r2SCAN shifted to the HSE06 gap predicts that Na1 P2 Pt1 Rb1 [Cmcm] has a calculated absorption onset relative to the band gap of 0.22 eV, a direct absorption onset at α = 10 μm⁻¹ of 1.66 eV, an absorption coefficient at 589 nm from direct transitions of 23 per μm and a limiting efficiency of a 0.5-micrometre-thick solar cell based on the direct absorption spectrum of 25.1 %.

r2SCAN+rVV10 shifted to the HSE06 gap gives Sn2Sb2Te5 [P-3m1] a calculated absorption onset relative to the band gap of 0.10 eV, a direct absorption onset at α = 10 μm⁻¹ of 0.90 eV, an absorption coefficient at 589 nm from direct transitions of 120 per μm and a limiting efficiency of a 0.5-micrometre-thick solar cell based on the direct absorption spectrum of 11.6 %.